Calculated properties

r2SCAN meta-GGA run on Ru7ScZr [Cm] finished: mean distance from the Ru site to its first shell of neighbours = 2.772 Å